Computed values

At the RPBE level, a 6-atom Cu cluster on TiN(111), with a full layer of O in the places of the next N, and H on one O in three (no chemical reaction with the support) (remark: the same calculation in r2SCAN+rVV10 missed its lab check; rests on an intact structure that is metastable against reacting with the surface; an idealized termination; the flat form isn't level) shows an energy of the heaped or upright form less the flat-lying form of -0.49 eV.

According to r2SCAN+rVV10, an Cu_4 cluster adsorbed on the α-cristobalite SiO2(101) surface at a coverage of 4.9 single silanols/nm² (no chemical reaction with the support) (remark: this method missed its lab check; the flat form isn't level) has an energy of the heaped or upright form less the flat-lying form of 0.15 eV.

At the GGA-PBEsol level, Sn cluster with 4 atoms on H-covered Si(111), at one H per top Si atom (no chemical reaction with the support) (remark: the same calculation in r2SCAN+rVV10 missed its lab check; rests on an intact structure that is metastable against reacting with the surface; the flat form isn't level) shows an energy of the heaped or upright form less the flat-lying form of 0.15 eV.